Simulation summary

With PBEsol, we obtain for the band of the torsion of CH3 bonded to N (one mode per cell) at the reacting site after the step Hf(NEtMe)4 → Hf(NEtMe)3* + NEtMe* on clean p(2×2)-reconstructed Si(100) surface with asymmetric dimers (in-plane cell area of 1.2 nm²) (remark: the product may have lower forms) a harmonic wavenumber of 310 cm-1.

Calculations on the band of the O-C stretch of CH3 bonded to O (mixed with the skeletal bend at Si bonded to C and three O; Si-O stretch of O bonded to C and Si; the higher in wavenumber of 2 such; one mode per cell) at the reacting site after the step O-H* + SiPh(OMe)3 → O-SiPh(OMe)2* + MeOH on a-SiO2 (4.1 OH/nm²) (in-plane cell area of 1.5 nm²) with r2SCAN+rVV10 (remark: such values missed their lab check in r2SCAN+rVV10; one small patch, and a learned potential made the glass; the product may have lower forms) yield a harmonic wavenumber of 1106 cm-1.

Calculations on the C–C complex (CO–CO) in monoclinic HfO2 [P2_1/c, monoclinic] (charge -2, at a 4-fold site of O and a 3-fold site of O, C1 symmetry, local vibrational mode: the highest of 2, mainly a stretch of C-C) with r²SCAN (remark: its lab check passed, but had no case like this) yield a harmonic wavenumber of 965 cm-1 and a harmonic wavenumber (¹³C in place of ¹²C at both of the defect's C) of 928 cm-1.

With r2SCAN+rVV10, we obtain for a loss peak (mostly the antisymmetric N-H stretch of weakly hydrogen-bonded NH2 bonded to Si) in the infrared difference spectrum (after less before, reacting groups only, field normal to the surface, 20 cm-1 line width) of the step N-H* + SiH2I2 → N-SiH2I* + HI on β-Si3N4(0001) with surface densities of 6.0 nm⁻² for NH2 and 6.0 nm⁻² for NH (in-plane cell area of 1.5 nm²) (remark: such values missed their lab check in r2SCAN+rVV10; the product may have lower forms) a harmonic wavenumber of 3601 cm-1.